Computed values

MgBi$_2$O$_6$ in C2/m by r2SCAN (remark: doubtful: the average over energy may be far from the value at the Fermi level itself, and can even change the other way) → DOS within ~0.2 eV of E$_F$ 0.227 states/eV per atom
NiTlTe in C2/m, at the lattice parameters of NiTlSe by HISS → DOS within ~0.2 eV of E$_F$ 0.173 states/eV per atom